Simulation summary

PBEsol+DMFT gives Cl substituting for N in Ti2AlN in P63/mmc (1 in 8) a largest long-lived d-shell local moment in the paramagnetic state of 0.102 μB and a largest instantaneous d-shell moment m_inst of 1.611 μB.
PBEsol+DMFT predicts that the point defect C_{S} (6-fold site) in Nb3S4 in P6_3/m, No. 176 (sublattice concentration 1/16) has a largest long-lived d-shell local moment in the paramagnetic state of 0.229 μB and a largest instantaneous d-shell moment m_inst of 1.696 μB.
PBEsol+DMFT gives Nb2RhAl3 in P6_3/mmc, No. 194 a largest long-lived d-shell local moment in the paramagnetic state of 0.133 μB, a largest instantaneous d-shell moment m_inst of 1.750 μB and a mass enhancement m*/m of 1.104.
PBEsol+DMFT predicts that the point defect Vac_{Hf}⁰ (site 3 of 3) in Hf3VC2As2 in P3m1, No. 156 (32 atoms per supercell) has a largest long-lived d-shell local moment in the paramagnetic state of 0.282 μB and a largest instantaneous d-shell moment m_inst of 1.842 μB.